{"compound": "MgPt2Ag", "space_group": "No. 139", "method": "r2SCAN meta-GGA", "Mg–Pt nearest-neighbor distance [angstrom]": 2.81, "Pt–Ag nearest-neighbor distance [angstrom]": 2.81}
{"compound": "KAgSn2Br6", "space_group": "No. 1", "method": "HSE06 hybrid DFT", "theoretical VBM–CBM gap [eV]": 3.18}
{"compound": "barium magnesium fluoride", "space_group": "No. 63", "method": "r2SCAN meta-GGA", "average electron effective mass [m_e]": 0.52}
{"compound": "Ag2ZnAl3", "space_group": "No. 194", "method": "r2SCAN meta-GGA", "EFG tensor eigenvalue V_zz for Ag [×10²¹ V/m²]": -2.83, "Ag-site field-gradient asymmetry parameter": 0.00, "EFG tensor eigenvalue V_zz for Zn [×10²¹ V/m²]": -5.54, "Zn-site field-gradient asymmetry parameter": 0.00, "absolute value of eQV_zz/h at the zinc nucleus [MHz]": 16.3, "highest Zn NQR frequency [MHz]": 4.90}
{"compound": "Rb4Ag3F10", "space_group": "No. 139", "method": "r2SCAN meta-GGA", "spin polarisation of the current [%]": -16}
{"compound": "Cu3V4O12", "space_group": "No. 204", "method": "r²SCAN+U", "ε_1 at 633 nm": 11, "imaginary part of the dielectric function at 633 nm": 7.4}
{"compound": "Sc3Ru3SiSb2", "space_group": "P-62m", "method": "r2SCAN meta-GGA", "remark": "metallic, and in good metals electrons carry most of the heat", "B/G ratio": 1.96, "longitudinal sound velocity v_L [km s⁻¹]": 5.69, "sound velocity v_T (shear mode) [km s⁻¹]": 3.14, "Debye sound velocity v_D [km s⁻¹]": 3.49, "Debye temperature T_D [K]": 400, "minimum lattice thermal conductivity [W/m·K]": 0.98}
{"compound": "PuBO3", "space_group": "No. 11", "method": "r²SCAN+U", "average volume per atom [Å³/atom]": 12.2}
{"compound": "YCu2O4", "space_group": "No. 15", "method": "r2SCAN meta-GGA", "hole effective mass along b [m_e]": 3.6, "effective hole mass m_h along the reciprocal axis a* [m_e]": 4.9, "m_h* (∥ c) [m_e]": 11}
{"compound": "BaF3", "space_group": "No. 59", "method": "r2SCAN meta-GGA", "theoretical VBM–CBM gap [eV]": 1.88}
{"compound": "Ag4Ga2Al3", "space_group": "P3m1", "method": "r2SCAN meta-GGA", "ε_1 at 633 nm": -37, "imaginary part of the dielectric function at 633 nm": 22}
{"compound": "SrZnSi", "space_group": "No. 12", "method": "r2SCAN meta-GGA", "average interband ε₂ between 800 and 2500 nm": 14}